First-principles data

Q: What does r2SCAN and PBEsol give for Gd3NbO7 (P-1)?
A: The wavenumber of the most intense infrared band is 300 cm⁻¹, the maximum IR mode intensity is 1113 km/mol, the total integrated IR intensity is 13941 km/mol and the highest polar longitudinal optical phonon frequency is 697 cm⁻¹.

Q: What does r2SCAN meta-GGA give for CaBi2PdO6 (R3)?
A: The maximum phonon frequency is 655 cm⁻¹, the zone-center wavenumber νLO of the highest longitudinal mode is 650 cm⁻¹, the first moment of the normalized phonon density of states is 297 cm⁻¹, the first-moment Debye temperature is 569 K, the largest phonon band gap is 30 cm⁻¹ and the zero-point vibrational energy is 55.2 meV atom⁻¹.

Q: What does r2SCAN meta-GGA give for CaRuO3 (Pnma)?
A: The first moment of the normalized phonon density of states is 328 cm⁻¹, the first-moment Debye temperature is 630 K, the largest phonon band gap is 0 cm⁻¹, the zero-point vibrational energy is 61.0 meV atom⁻¹ and the constant-volume specific heat (Cv, 298 K) is 0.527 kJ/(kg K).
In the lab, it shows a Debye temperature of 370 K (orthorhombic distorted perovskite, ceramic, calorimetric, from T^3 term, 3-10 K, thermal-relaxation calorimetry).

Q: What does r2SCAN meta-GGA give for the O 1s core level of G-La2Si2O7 (P21/c) (reference: IrO2, in space group 136)?
A: The BE relative to the VBM is 528.31 eV, the core-level shift is -1.69 eV, the core-level shift in the initial-state approximation is -4.05 eV and the screening contribution to ΔEB is 2.36 eV.